DFT results

formula & case & theory & remark & ¹¹⁵In quadrupole coupling C_Q (eQV_zz/h) [MHz] & quadrupolar asymmetry \\
\hline
amorphous InGaZnO4 (cooled at 3 K/ps) & In atom (bonded to 5 O; 3.77 Å from the defect) at an O vacancy (charge 0; the missing O was bonded to 1 Ga and 3 Zn; nearest metals Ga at 1.6 Å, Zn at 1.8 Å, Zn at 1.8 Å, Zn at 3.1 Å and Ga at 3.4 Å) & r2SCAN & such values missed their lab check, which had only other elements; a learned potential made the glass & 269 & 0.70 \\